At the rev-vdW-DF2 level, Si-terminated Mo3Si(110) with an adlayer of SiF (simulation cell of 1.35 nm² in the surface plane) shows a φ (coverage 0.7 nm⁻²) of 4.97 eV, an average Bader charge per adsorbate at a coverage of 0.7 nm⁻² of -0.19 e, a φ (coverage 3.0 nm⁻²) of 5.48 eV, an average Bader charge per adsorbate at a coverage of 3.0 nm⁻² of -0.14 e, a φ (coverage 5.9 nm⁻²) of 5.90 eV and an average Bader charge per adsorbate at a coverage of 5.9 nm⁻² of -0.07 e. According to PBEsol + Landauer transport, Si solute at the bcc Mo Σ7 (321)[-111] STGB (substitutional at Mo site, 2.69 solute atoms/nm²) (remark: the same calculation in r2SCAN missed its lab check on pure metals' clean boundaries; the solute changed the boundary's structure; may not be converged) has a segregation-induced change in GB specific resistance of 0.29 fΩ m², an area-specific resistance of 1.03 fΩ m², a mean electron reflectance of 55.9 % and a ballistic Landauer conductance per unit area of 0.5436 ×10¹⁵ S/m².